Calculated properties

compound & case & theory & remark & longest molybdenum-oxygen bond length in the adsorbate [Å] \\
\hline
MoO₂Cl₂(ads) on Mo₃Si(110) (Si-term., 7.4 CH₃/nm² preadsorbed) & 1.35 nm² cell & rev-vdW-DF2 & the surface itself rearranges; the layer rearranges into a higher form than its reference, and a lower one may exist; the layer has a lower arrangement that the search missed & 2.18 \\